1. Br-for-OH exchanged (6.9 nm⁻²) reconstructed amorphous InGaZnO4 with OH, recoil ejection of ZnBr from the surface, kick along the outward normal to the group ZnBr as a whole with ligands that it shared with its neighbours, which has 2 Zn-O, 1 Zn-Br, 1 Br-In and 1 Br-Zn bonds to the surface and whose Zn lies 1.66 Å below the highest atom, 1.16 nm² cell at 0 K, one trajectory after a recoil of 4.775 eV, the departing fragment being the kicked atoms with any ligands that hung on them, less any that have broken away: r2SCAN molecular dynamics (remark: may be off, as the trajectory didn't conserve energy well; a learned potential made the glass) Δz(t = 584.03 fs) of the outgoing fragment 6.51 Å, Δz(t = 638.02 fs) of the outgoing fragment 7.01 Å
2. single-layer MoS2 loaded with 11.5 nm⁻² of added O, recoil ejection of SO2 from the surface, kick along the outward normal to the group SO2 as a whole, which has 2 S-O bonds to the surface and whose S lies 3.55 Å below the highest atom, 1.40 nm² cell at 0 K, one trajectory after a recoil of 2.747 eV, the departing fragment being the kicked atoms with any ligands that hung on them, less any that have broken away: r2SCAN molecular dynamics (remark: may be off, as the trajectory didn't conserve energy well) Δz(t = 20.04 fs) of the outgoing fragment 0.52 Å, Δz(t = 50.04 fs) of the outgoing fragment 1.01 Å, Δz(t = 98.04 fs) of the outgoing fragment 1.50 Å, Δz(t = 161.04 fs) of the outgoing fragment 2.02 Å, Δz(t = 227.04 fs) of the outgoing fragment 2.50 Å, Δz(t = 302.03 fs) of the outgoing fragment 3.02 Å
3. amorphous HfO2 initially with 6.7 OH per nm², after 5.0 per nm² of the OH were replaced with Cl, recoil ejection of HfCl from the surface, kick along the outward normal to the group HfCl as a whole, which has 3 Hf-O and 2 Hf-Cl bonds to the surface and whose Hf lies 2.36 Å below the highest atom, 1.19 nm² cell at 0 K, one trajectory after a recoil of 13.25 eV, the departing fragment being the kicked atoms with any ligands that hung on them, less any that have broken away: r2SCAN molecular dynamics (remark: may be off, as the trajectory didn't conserve energy well; a learned potential made the glass) Δz(t = 14.8 fs) of the outgoing fragment 0.50 Å, Δz(t = 32.8 fs) of the outgoing fragment 1.04 Å, Δz(t = 52.3 fs) of the outgoing fragment 1.51 Å, Δz(t = 79.23 fs) of the outgoing fragment 2.01 Å, Δz(t = 115.23 fs) of the outgoing fragment 2.51 Å, Δz(t = 154.23 fs) of the outgoing fragment 3.01 Å
4. α-cristobalite SiO2(101) with 4.9 F per nm², then modified (O replaced by 2 F: 3.7 per nm²), recoil ejection of SiF3 from the surface, kick along the outward normal to the group SiF3 as a whole, which has 1 Si-O bond to the surface and whose Si lies 1.02 Å below the highest atom, 1.63 nm² cell at 0 K, one trajectory after a recoil of 10.96 eV, the departing fragment being the kicked atoms with any ligands that hung on them, less any that have broken away: r2SCAN molecular dynamics Δz(t = 192.45 fs) of the outgoing fragment 3.51 Å, Δz(t = 240.45 fs) of the outgoing fragment 4.01 Å
5. Si0.5Ge0.5(100), with OH on each dimer's Si and H on its Ge, on alternate sides of the row, recoil ejection of GeH from the surface, kick along the outward normal to the group GeH as a whole, which has 3 Ge-Si bonds to the surface and whose Ge lies 2.14 Å below the highest atom, 1.22 nm² cell at 0 K, one trajectory after a recoil of 8.597 eV, the departing fragment being the kicked atoms with any ligands that hung on them, less any that have broken away: r2SCAN molecular dynamics Δz(t = 11.8 fs) of the outgoing fragment 0.55 Å, Δz(t = 23.8 fs) of the outgoing fragment 1.05 Å, Δz(t = 37.3 fs) of the outgoing fragment 1.51 Å, Δz(t = 56.15 fs) of the outgoing fragment 2.01 Å, Δz(t = 81.43 fs) of the outgoing fragment 2.51 Å, Δz(t = 112.32 fs) of the outgoing fragment 3.01 Å